Computed values

Calculations on an O atom (neighbours Zn at 1.97 Å (which has 4 O), Zn at 2.04 Å (3 O), Zn at 2.07 Å (4 O), In at 2.13 Å (5 O); 2.78 Å from the defect) at an O vacancy (charge 0; the missing O was bonded to 1 Ga and 2 Zn; nearest metals Zn at 1.6 Å, Ga at 1.7 Å, Zn at 1.8 Å, Zn at 2.7 Å and Zn at 3.3 Å) in amorphous InGaZnO4 (broadening of 1 eV, energy axis shifted so the ZnO peak matches experiment) with LAK with a full core hole on r2SCAN geometries (remark: such values missed their lab check; a learned potential made the glass) yield a rising-edge energy at 0.25 Mb in the O K-edge absorption spectrum of 532.04 eV, an O K-edge XAS intensity-weighted average energy (IWAE, 528–548 eV) of 538.32 eV, a position of the 1st of 5 absorption peaks at the O K edge of 533.4 eV, a photon energy of O K-edge absorption peak 2 of 5 of 534.7 eV, a position of the 3rd of 5 oxygen K-edge X-ray absorption peaks of 537.1 eV and a 4th peak energy in O K-XANES (of 5 peaks) of 544.0 eV.